tetragonal ZrSc₄N₄ (I4/m) was studied in r²SCAN, where its resistivity at 300 K of a square wire 8 nm wide in r2SCAN, with any correction for spin-orbit coupling equals 47.7 μΩ cm, its Drude lifetime of the electrons at 300 K in r2SCAN, with any correction for spin-orbit coupling equals 16.3 fs, its phonon-limited resistivity at 77 K by Ziman's formula equals 1.32 μΩ cm, its plasma energy in r2SCAN, with any correction for spin-orbit coupling equals 3.33 eV, its rise of the phonon-limited resistivity with temperature at 300 K in r2SCAN, with any correction for spin-orbit coupling equals 0.485 % per K and its ratio of the highest to the lowest resistivity by direction in r2SCAN, with any correction for spin-orbit coupling equals 1.65.
Within r²SCAN, orthorhombic InNi₂Y₂ (Cmmm) is found to have a resistivity at 300 K of a square wire 8 nm wide in r2SCAN, with any correction for spin-orbit coupling of 17.4 μΩ cm, a Drude lifetime of the electrons at 300 K in r2SCAN, with any correction for spin-orbit coupling of 14.7 fs, a phonon-limited resistivity at 77 K by Ziman's formula in r2SCAN, with any correction for spin-orbit coupling of 3.16 μΩ cm, a plasma energy in r2SCAN, with any correction for spin-orbit coupling of 4.36 eV, a rise of the phonon-limited resistivity with temperature at 300 K in r2SCAN, with any correction for spin-orbit coupling of 0.353 % per K and a ratio of the highest to the lowest resistivity by direction in r2SCAN, with any correction for spin-orbit coupling of 3.53.
Within r²SCAN, orthorhombic Sc₂SiSe (Cmcm) is found to have a resistivity at 300 K of a square wire 8 nm wide in r2SCAN, with any correction for spin-orbit coupling of 33.0 μΩ cm, a Drude lifetime of the electrons at 300 K in r2SCAN, with any correction for spin-orbit coupling of 16.3 fs, a phonon-limited resistivity at 77 K by Ziman's formula in r2SCAN, with any correction for spin-orbit coupling of 3.68 μΩ cm, a plasma energy in r2SCAN of 3.00 eV, a rise of the phonon-limited resistivity with temperature at 300 K in r2SCAN, with any correction for spin-orbit coupling of 0.387 % per K and a ratio of the highest to the lowest resistivity by direction in r2SCAN, with any correction for spin-orbit coupling of 3.32.
Ti5CN4 (R-3m) was studied in r²SCAN, where its resistivity at 300 K of a square wire 8 nm wide in r2SCAN, with any correction for spin-orbit coupling equals 28.2 μΩ cm, its Drude lifetime of the electrons at 300 K in r2SCAN, with any correction for spin-orbit coupling equals 6.1 fs, its phonon-limited resistivity at 77 K by Ziman's formula in r2SCAN, with any correction for spin-orbit coupling equals 1.28 μΩ cm, its plasma energy in r2SCAN, with any correction for spin-orbit coupling equals 6.48 eV, its rise of the phonon-limited resistivity with temperature at 300 K equals 0.450 % per K and its ratio of the highest to the lowest resistivity by direction in r2SCAN, with any correction for spin-orbit coupling equals 1.06.
Within r²SCAN, orthorhombic In₄La (Imma) is found to have a resistivity at 300 K of a square wire 8 nm wide in r2SCAN, with any correction for spin-orbit coupling of 45.9 μΩ cm, a Drude lifetime of the electrons at 300 K of 7.9 fs, a phonon-limited resistivity at 77 K by Ziman's formula in r2SCAN, with any correction for spin-orbit coupling of 8.30 μΩ cm, a plasma energy in r2SCAN of 4.02 eV, a rise of the phonon-limited resistivity with temperature at 300 K in r2SCAN, with any correction for spin-orbit coupling of 0.342 % per K and a ratio of the highest to the lowest resistivity by direction in r2SCAN, with any correction for spin-orbit coupling of 1.50.
tetragonal CuNbZr (P4/nmm) was studied in r²SCAN, where its resistivity at 300 K of a square wire 8 nm wide in r2SCAN, with any correction for spin-orbit coupling equals 30.6 μΩ cm, its Drude lifetime of the electrons at 300 K in r2SCAN, with any correction for spin-orbit coupling equals 6.4 fs, its phonon-limited resistivity at 77 K by Ziman's formula equals 4.80 μΩ cm, its plasma energy in r2SCAN, with any correction for spin-orbit coupling equals 5.07 eV, its rise of the phonon-limited resistivity with temperature at 300 K in r2SCAN, with any correction for spin-orbit coupling equals 0.359 % per K and its ratio of the highest to the lowest resistivity by direction in r2SCAN, with any correction for spin-orbit coupling equals 2.50.
orthorhombic Rh₆Mg₅Ge (Immm) was studied in r²SCAN, where its resistivity at 300 K of a square wire 8 nm wide in r2SCAN, with any correction for spin-orbit coupling equals 18.8 μΩ cm, its Drude lifetime of the electrons at 300 K in r2SCAN, with any correction for spin-orbit coupling equals 26.5 fs, its phonon-limited resistivity at 77 K by Ziman's formula in r2SCAN, with any correction for spin-orbit coupling equals 1.02 μΩ cm, its plasma energy in r2SCAN, with any correction for spin-orbit coupling equals 5.35 eV, its rise of the phonon-limited resistivity with temperature at 300 K in r2SCAN, with any correction for spin-orbit coupling equals 0.363 % per K and its ratio of the highest to the lowest resistivity by direction in r2SCAN, with any correction for spin-orbit coupling equals 1.03.
Within r²SCAN, Ca3Mg2Zn9 (Immm) is found to have a resistivity at 300 K of a square wire 8 nm wide in r2SCAN, with any correction for spin-orbit coupling of 33.2 μΩ cm, a Drude lifetime of the electrons at 300 K in r2SCAN, with any correction for spin-orbit coupling of 11.4 fs, a phonon-limited resistivity at 77 K by Ziman's formula in r2SCAN, with any correction for spin-orbit coupling of 3.90 μΩ cm, a plasma energy in r2SCAN, with any correction for spin-orbit coupling of 4.41 eV, a rise of the phonon-limited resistivity with temperature at 300 K in r2SCAN, with any correction for spin-orbit coupling of 0.355 % per K and a ratio of the highest to the lowest resistivity by direction in r2SCAN, with any correction for spin-orbit coupling of 1.47.
YGa2 (P6/mmm) was studied in r²SCAN, where its resistivity at 300 K of a square wire 8 nm wide in r2SCAN, with any correction for spin-orbit coupling equals 37.7 μΩ cm, its Drude lifetime of the electrons at 300 K in r2SCAN, with any correction for spin-orbit coupling equals 7.7 fs, its phonon-limited resistivity at 77 K by Ziman's formula equals 5.55 μΩ cm, its plasma energy in r2SCAN, with any correction for spin-orbit coupling equals 4.78 eV, its rise of the phonon-limited resistivity with temperature at 300 K in r2SCAN, with any correction for spin-orbit coupling equals 0.348 % per K and its ratio of the highest to the lowest resistivity by direction in r2SCAN, with any correction for spin-orbit coupling equals 2.00.
Within r²SCAN, orthorhombic ZnMg₃Li (Cmcm) is found to have a resistivity at 300 K of a square wire 8 nm wide in r2SCAN, with any correction for spin-orbit coupling of 22.9 μΩ cm, a Drude lifetime of the electrons at 300 K in r2SCAN, with any correction for spin-orbit coupling of 20.5 fs, a phonon-limited resistivity at 77 K by Ziman's formula in r2SCAN, with any correction for spin-orbit coupling of 0.91 μΩ cm, a plasma energy in r2SCAN, with any correction for spin-orbit coupling of 5.92 eV, a rise of the phonon-limited resistivity with temperature at 300 K in r2SCAN, with any correction for spin-orbit coupling of 0.380 % per K and a ratio of the highest to the lowest resistivity by direction of 1.23.
Within r²SCAN, hexagonal Ti₃GaN₂ (P6₃/mmc) is found to have a resistivity at 300 K of a square wire 8 nm wide in r2SCAN, with any correction for spin-orbit coupling of 92.0 μΩ cm, a Drude lifetime of the electrons at 300 K in r2SCAN, with any correction for spin-orbit coupling of 8.4 fs, a phonon-limited resistivity at 77 K by Ziman's formula in r2SCAN, with any correction for spin-orbit coupling of 5.25 μΩ cm, a plasma energy in r2SCAN, with any correction for spin-orbit coupling of 2.77 eV, a rise of the phonon-limited resistivity with temperature at 300 K in r2SCAN, with any correction for spin-orbit coupling of 0.463 % per K and a ratio of the highest to the lowest resistivity by direction in r2SCAN, with any correction for spin-orbit coupling of 1.10.
Ti2NbC (C2/m) was studied in r²SCAN, where its resistivity at 300 K of a square wire 8 nm wide in r2SCAN, with any correction for spin-orbit coupling equals 31.3 μΩ cm, its Drude lifetime of the electrons at 300 K in r2SCAN, with any correction for spin-orbit coupling equals 6.3 fs, its phonon-limited resistivity at 77 K by Ziman's formula in r2SCAN, with any correction for spin-orbit coupling equals 6.87 μΩ cm, its plasma energy in r2SCAN, with any correction for spin-orbit coupling equals 4.24 eV, its rise of the phonon-limited resistivity with temperature at 300 K equals 0.374 % per K and its ratio of the highest to the lowest resistivity by direction in r2SCAN, with any correction for spin-orbit coupling equals 3.14.
Within r²SCAN, tetragonal In₅CdTm₂ (P4/mmm) (spin-orbit: if heavy) is found to have a resistivity at 300 K of a square wire 8 nm wide in r2SCAN, with any correction for spin-orbit coupling of 29.3 μΩ cm.
TiP-type zirconium monoarsenide was studied in r²SCAN, where its resistivity at 300 K of a square wire 8 nm wide in r2SCAN, with any correction for spin-orbit coupling equals 54.5 μΩ cm, its Drude lifetime of the electrons at 300 K in r2SCAN, with any correction for spin-orbit coupling equals 15.3 fs, its phonon-limited resistivity at 77 K by Ziman's formula equals 5.24 μΩ cm, its plasma energy in r2SCAN, with any correction for spin-orbit coupling equals 2.95 eV, its rise of the phonon-limited resistivity with temperature at 300 K in r2SCAN, with any correction for spin-orbit coupling equals 0.367 % per K and its ratio of the highest to the lowest resistivity by direction in r2SCAN, with any correction for spin-orbit coupling equals 1.67.
tetragonal ZnBa₂ (I4/mmm) was studied in r²SCAN, where its resistivity at 300 K of a square wire 8 nm wide in r2SCAN, with any correction for spin-orbit coupling equals 54.5 μΩ cm, its Drude lifetime of the electrons at 300 K in r2SCAN, with any correction for spin-orbit coupling equals 8.6 fs, its phonon-limited resistivity at 77 K by Ziman's formula in r2SCAN, with any correction for spin-orbit coupling equals 10.23 μΩ cm, its plasma energy in r2SCAN, with any correction for spin-orbit coupling equals 3.55 eV, its rise of the phonon-limited resistivity with temperature at 300 K in r2SCAN, with any correction for spin-orbit coupling equals 0.339 % per K and its ratio of the highest to the lowest resistivity by direction equals 1.31.
BaCd (Pm-3m) (spin-orbit: if heavy) was studied in r²SCAN, where its resistivity at 300 K of a square wire 8 nm wide in r2SCAN, with any correction for spin-orbit coupling equals 38.0 μΩ cm.
Within r²SCAN, monoclinic Zr₆P₂O (C2/m) is found to have a resistivity at 300 K of a square wire 8 nm wide in r2SCAN, with any correction for spin-orbit coupling of 64.0 μΩ cm, a Drude lifetime of the electrons at 300 K in r2SCAN, with any correction for spin-orbit coupling of 10.2 fs, a phonon-limited resistivity at 77 K by Ziman's formula in r2SCAN, with any correction for spin-orbit coupling of 8.19 μΩ cm, a plasma energy in r2SCAN, with any correction for spin-orbit coupling of 2.82 eV, a rise of the phonon-limited resistivity with temperature at 300 K in r2SCAN, with any correction for spin-orbit coupling of 0.376 % per K and a ratio of the highest to the lowest resistivity by direction in r2SCAN, with any correction for spin-orbit coupling of 2.54.
Within r²SCAN, tetragonal YB₄ (yttrium tetraboride) (P4/mbm) is found to have a resistivity at 300 K of a square wire 8 nm wide in r2SCAN, with any correction for spin-orbit coupling of 33.2 μΩ cm, a Drude lifetime of the electrons at 300 K in r2SCAN, with any correction for spin-orbit coupling of 24.0 fs, a phonon-limited resistivity at 77 K by Ziman's formula of 1.56 μΩ cm, a plasma energy in r2SCAN, with any correction for spin-orbit coupling of 3.36 eV, a rise of the phonon-limited resistivity with temperature at 300 K in r2SCAN, with any correction for spin-orbit coupling of 0.482 % per K and a ratio of the highest to the lowest resistivity by direction in r2SCAN, with any correction for spin-orbit coupling of 1.91.
Within r²SCAN, Y3P2Se (P-3m1) is found to have a resistivity at 300 K of a square wire 8 nm wide in r2SCAN, with any correction for spin-orbit coupling of 38.5 μΩ cm, a Drude lifetime of the electrons at 300 K in r2SCAN, with any correction for spin-orbit coupling of 21.6 fs, a phonon-limited resistivity at 77 K by Ziman's formula in r2SCAN, with any correction for spin-orbit coupling of 1.96 μΩ cm, a plasma energy in r2SCAN, with any correction for spin-orbit coupling of 3.77 eV, a rise of the phonon-limited resistivity with temperature at 300 K of 0.381 % per K and a ratio of the highest to the lowest resistivity by direction in r2SCAN, with any correction for spin-orbit coupling of 2.34.
Within r²SCAN, hexagonal MoN (molybdenum mononitride) (P6₃/mmc) is found to have a resistivity at 300 K of a square wire 8 nm wide in r2SCAN, with any correction for spin-orbit coupling of 19.3 μΩ cm, a Drude lifetime of the electrons at 300 K in r2SCAN, with any correction for spin-orbit coupling of 5.6 fs, a phonon-limited resistivity at 77 K by Ziman's formula of 2.17 μΩ cm, a plasma energy in r2SCAN, with any correction for spin-orbit coupling of 6.83 eV, a rise of the phonon-limited resistivity with temperature at 300 K in r2SCAN, with any correction for spin-orbit coupling of 0.406 % per K and a ratio of the highest to the lowest resistivity by direction in r2SCAN, with any correction for spin-orbit coupling of 4.13.
cubic Ti₃ZrN₄ (Pm3̄m) was studied in r²SCAN, where its resistivity at 300 K of a square wire 8 nm wide in r2SCAN, with any correction for spin-orbit coupling equals 27.5 μΩ cm, its Drude lifetime of the electrons at 300 K equals 3.8 fs, its phonon-limited resistivity at 77 K by Ziman's formula in r2SCAN, with any correction for spin-orbit coupling equals 2.31 μΩ cm, its plasma energy in r2SCAN equals 7.57 eV, its rise of the phonon-limited resistivity with temperature at 300 K in r2SCAN, with any correction for spin-orbit coupling equals 0.409 % per K and its ratio of the highest to the lowest resistivity by direction in r2SCAN, with any correction for spin-orbit coupling equals 1.00.
Al8Si (I4/mmm) was studied in r²SCAN, where its resistivity at 300 K of a square wire 8 nm wide in r2SCAN, with any correction for spin-orbit coupling equals 11.9 μΩ cm, its Drude lifetime of the electrons at 300 K in r2SCAN, with any correction for spin-orbit coupling equals 9.5 fs, its phonon-limited resistivity at 77 K by Ziman's formula in r2SCAN, with any correction for spin-orbit coupling equals 0.48 μΩ cm, its plasma energy in r2SCAN, with any correction for spin-orbit coupling equals 10.83 eV, its rise of the phonon-limited resistivity with temperature at 300 K equals 0.389 % per K and its ratio of the highest to the lowest resistivity by direction in r2SCAN, with any correction for spin-orbit coupling equals 1.03.
Within r²SCAN, CrSi2-type niobium digermanide is found to have a resistivity at 300 K of a square wire 8 nm wide in r2SCAN, with any correction for spin-orbit coupling of 58.2 μΩ cm, a Drude lifetime of the electrons at 300 K in r2SCAN, with any correction for spin-orbit coupling of 7.2 fs, a phonon-limited resistivity at 77 K by Ziman's formula of 7.36 μΩ cm, a plasma energy in r2SCAN, with any correction for spin-orbit coupling of 3.45 eV, a rise of the phonon-limited resistivity with temperature at 300 K in r2SCAN, with any correction for spin-orbit coupling of 0.372 % per K and a ratio of the highest to the lowest resistivity by direction in r2SCAN, with any correction for spin-orbit coupling of 1.37.
Within r²SCAN, orthorhombic Al₂Zn₃Ba (Cmcm) is found to have a resistivity at 300 K of a square wire 8 nm wide in r2SCAN, with any correction for spin-orbit coupling of 46.7 μΩ cm, a Drude lifetime of the electrons at 300 K in r2SCAN, with any correction for spin-orbit coupling of 10.8 fs, a phonon-limited resistivity at 77 K by Ziman's formula in r2SCAN, with any correction for spin-orbit coupling of 6.56 μΩ cm, a plasma energy in r2SCAN, with any correction for spin-orbit coupling of 3.53 eV, a rise of the phonon-limited resistivity with temperature at 300 K in r2SCAN, with any correction for spin-orbit coupling of 0.358 % per K and a ratio of the highest to the lowest resistivity by direction in r2SCAN, with any correction for spin-orbit coupling of 1.56.
Within r²SCAN, orthorhombic TiGeSi (Cmcm) (spin-orbit: if heavy) is found to have a resistivity at 300 K of a square wire 8 nm wide in r2SCAN, with any correction for spin-orbit coupling of 34.6 μΩ cm.
α-molybdenum disilicide was studied in r²SCAN, where its resistivity at 300 K of a square wire 8 nm wide in r2SCAN, with any correction for spin-orbit coupling equals 26.6 μΩ cm, its Drude lifetime of the electrons at 300 K in r2SCAN, with any correction for spin-orbit coupling equals 63.0 fs, its phonon-limited resistivity at 77 K by Ziman's formula equals 1.03 μΩ cm, its plasma energy in r2SCAN, with any correction for spin-orbit coupling equals 2.31 eV, its rise of the phonon-limited resistivity with temperature at 300 K in r2SCAN, with any correction for spin-orbit coupling equals 0.433 % per K and its ratio of the highest to the lowest resistivity by direction in r2SCAN, with any correction for spin-orbit coupling equals 1.44.
Within r²SCAN, Li4CuGa3 (R3m) (spin-orbit: if heavy) is found to have a resistivity at 300 K of a square wire 8 nm wide in r2SCAN, with any correction for spin-orbit coupling of 21.5 μΩ cm.
tetragonal RuNb₂B₂ (P4/mnc) was studied in r²SCAN, where its resistivity at 300 K of a square wire 8 nm wide in r2SCAN, with any correction for spin-orbit coupling equals 84.1 μΩ cm, its Drude lifetime of the electrons at 300 K in r2SCAN, with any correction for spin-orbit coupling equals 7.7 fs, its phonon-limited resistivity at 77 K by Ziman's formula in r2SCAN, with any correction for spin-orbit coupling equals 7.21 μΩ cm, its plasma energy in r2SCAN, with any correction for spin-orbit coupling equals 3.12 eV, its rise of the phonon-limited resistivity with temperature at 300 K equals 0.400 % per K and its ratio of the highest to the lowest resistivity by direction in r2SCAN, with any correction for spin-orbit coupling equals 1.03.
rhombohedral AlZn (R3̄m) was studied in r²SCAN, where its resistivity at 300 K of a square wire 8 nm wide in r2SCAN, with any correction for spin-orbit coupling equals 9.7 μΩ cm, its Drude lifetime of the electrons at 300 K in r2SCAN, with any correction for spin-orbit coupling equals 10.7 fs, its phonon-limited resistivity at 77 K by Ziman's formula equals 0.64 μΩ cm, its plasma energy in r2SCAN, with any correction for spin-orbit coupling equals 10.42 eV, its rise of the phonon-limited resistivity with temperature at 300 K in r2SCAN, with any correction for spin-orbit coupling equals 0.371 % per K and its ratio of the highest to the lowest resistivity by direction in r2SCAN, with any correction for spin-orbit coupling equals 1.20.
Within r²SCAN, Pd5InAs (P4/mmm) is found to have a resistivity at 300 K of a square wire 8 nm wide in r2SCAN, with any correction for spin-orbit coupling of 40.0 μΩ cm, a Drude lifetime of the electrons at 300 K in r2SCAN, with any correction for spin-orbit coupling of 35.8 fs, a phonon-limited resistivity at 77 K by Ziman's formula in r2SCAN, with any correction for spin-orbit coupling of 2.33 μΩ cm, a plasma energy in r2SCAN of 3.27 eV, a rise of the phonon-limited resistivity with temperature at 300 K in r2SCAN, with any correction for spin-orbit coupling of 0.352 % per K and a ratio of the highest to the lowest resistivity by direction in r2SCAN, with any correction for spin-orbit coupling of 1.55.
Within r²SCAN, tetragonal Cu₂PdSc₂ (I4/mmm) is found to have a resistivity at 300 K of a square wire 8 nm wide in r2SCAN, with any correction for spin-orbit coupling of 17.0 μΩ cm, a Drude lifetime of the electrons at 300 K in r2SCAN, with any correction for spin-orbit coupling of 17.1 fs, a phonon-limited resistivity at 77 K by Ziman's formula in r2SCAN, with any correction for spin-orbit coupling of 2.46 μΩ cm, a plasma energy in r2SCAN, with any correction for spin-orbit coupling of 4.48 eV, a rise of the phonon-limited resistivity with temperature at 300 K of 0.358 % per K and a ratio of the highest to the lowest resistivity by direction in r2SCAN, with any correction for spin-orbit coupling of 2.51.
Within r²SCAN, LaCu2Ge2 (I4/mmm) is found to have a resistivity at 300 K of a square wire 8 nm wide in r2SCAN, with any correction for spin-orbit coupling of 25.7 μΩ cm, a Drude lifetime of the electrons at 300 K in r2SCAN, with any correction for spin-orbit coupling of 12.8 fs, a phonon-limited resistivity at 77 K by Ziman's formula of 2.70 μΩ cm, a plasma energy in r2SCAN, with any correction for spin-orbit coupling of 5.08 eV, a rise of the phonon-limited resistivity with temperature at 300 K in r2SCAN, with any correction for spin-orbit coupling of 0.354 % per K and a ratio of the highest to the lowest resistivity by direction in r2SCAN, with any correction for spin-orbit coupling of 1.26.